We ran PBEsol on Au<sub>3</sub>AlGa<sub>2</sub>Se<sub>6</sub> [C2/m, #12] and found that its calculated density is 7.387 g/cc, its average distance from each atom to its closest neighbor is 2.436 Å, its lattice parameter a is 6.537 Å, its lattice constant b is 11.30 Å, its length of lattice vector c is 7.794 Å and its lattice angle β of the conventional cell is 105.9 degrees.
When MoSeTe [P63mc] is calculated with r2SCAN+rVV10, the calculated density is 7.385 g/cc, the average distance from each atom to its closest neighbor is 2.606 Å, the lattice parameter a is 3.399 Å, the length of lattice vector c is 13.60 Å and the mean distance between the molybdenum site and the 6 closest atoms is 2.642 Å.
When SbGaO<sub>3</sub> [Pcca, #54] is calculated with HSE06, the calculated density is 5.899 g/cc, the average distance from each atom to its closest neighbor is 1.891 Å, the lattice parameter a is 5.351 Å, the lattice constant b is 5.031 Å, the length of lattice vector c is 10.02 Å and the average distance d<sub>avg</sub> from Sb to the 6 nearest atoms is 2.336 Å.
When BaCuAl<sub>6</sub> [P4/mmm, #123] is calculated with r2SCAN, the calculated density is 3.699 g/cc, the average distance from each atom to its closest neighbor is 2.700 Å, the lattice parameter a is 4.410 Å, the length of lattice vector c is 8.373 Å and the mean distance between the copper site and the 8 closest atoms is 2.582 Å.
We ran r2SCAN on CrCo<sub>3</sub> [Pm-3m, #221] and found that its calculated density is 8.155 g/cc, its average distance from each atom to its closest neighbor is 2.544 Å, its lattice parameter a is 3.598 Å and its mean distance between the cobalt site and the 12 closest atoms is 2.544 Å.
We ran r2SCAN on SrPd<sub>2</sub>Zn [R-3m, #166] and found that its calculated density is 7.003 g/cc, its average distance from each atom to its closest neighbor is 2.711 Å, its lattice parameter a is 4.403 Å, its length of lattice vector c is 15.50 Å and its mean distance between the zinc site and the 6 closest atoms is 2.589 Å.
When Hf<sub>3</sub>Ag [P4/mmm, #123] is calculated with r2SCAN, the calculated density is 12.84 g/cc, the average distance from each atom to its closest neighbor is 3.030 Å, the lattice parameter a is 3.159 Å, the length of lattice vector c is 8.339 Å and the mean distance between the silver site and the 12 closest atoms is 3.056 Å.
When Ca<sub>3</sub>Ga<sub>2</sub>Sb<sub>4</sub> [C2/c, #15] is calculated with r2SCAN, the calculated density is 4.625 g/cc, the average distance from each atom to its closest neighbor is 2.817 Å, the lattice parameter a is 13.85 Å, the lattice constant b is 10.92 Å, the length of lattice vector c is 7.098 Å and the lattice angle β of the conventional cell is 92.66 degrees.